First-principles data

- hexagonal HfPdAl in P-62c: DFT-r2SCAN density 9.99 g/cm³, energy above competing phases -28 meV/atom, cohesive energy 5.45 eV/atom, states at Fermi level 0.41 per eV per atom
- trigonal ordered CdI₀.₅Cl₀.₅ in P3m1: r2SCAN+rVV10 density 5.03 g/cm³, energy above competing phases 97 meV/atom, cohesive energy 2.06 eV/atom
- orthorhombic VFe₂B₂ in Pmm2: DFT-r2SCAN density 6.58 g/cm³, energy above competing phases 45 meV/atom, cohesive energy 5.75 eV/atom, states at Fermi level 0.32 per eV per atom
- tetragonal Mn₂Ni₂GeSb in I-42d: DFT-r2SCAN density 7.41 g/cm³, energy above competing phases 51 meV/atom, cohesive energy 4.00 eV/atom, states at Fermi level 0.40 per eV per atom
- monoclinic B₂O₃ in C2: DFT-r2SCAN density 1.74 g/cm³, cohesive energy 6.69 eV/atom [lab value: B2O3 (amorphous): density = 1.84 g/cm³ (glass, relative density); B2O3 (phase not stated): cohesive energy = 748.81 kcal/mol (single crystal, 0 K)]
- triclinic Hg₇Si₁₆O₃₂Cl₁₄ in P-1: r2SCAN+rVV10 density 3.72 g/cm³, energy above competing phases 37 meV/atom, cohesive energy 5.12 eV/atom
- rhombohedral MgGa₂O(BO₃)₂ in R32: DFT-r2SCAN density 3.33 g/cm³, energy above competing phases 63 meV/atom, cohesive energy 5.72 eV/atom
- cubic CaMgSc₄O₈ in F-43m: DFT-PBE density 3.42 g/cm³, energy above competing phases 20 meV/atom, cohesive energy 6.52 eV/atom